DFT results

| Crystal | System | Method | Remark | Zn 1s BE shift (initial state only) vs. mean Zn BE of the defect-free film [eV] | Initial-state ΔBE(Zn 1s) vs. the same atom without the defect [eV] |
|---|---|---|---|---|---|
| InGaZnO₄ in a low-density amorphous state at 4.75 g/cm³ | Zn atom (bonded to 4 O; to 5 O without the defect; 2.60 Å from the defect) at an O vacancy holding two H (charge +2; as one H on metal and a hydroxyl; the missing O was bonded to 2 In, 1 Ga and 1 Zn; nearest metals Ga at 1.9 Å, In at 2.2 Å, In at 2.6 Å, Zn at 2.6 Å and Zn at 3.5 Å) | r2SCAN | not checked against measurements; a learned potential made the glass; without the cell's charged background, about 0.2 eV higher per unit of positive charge; with the core hole its sign may differ | 0.90 | 0.85 |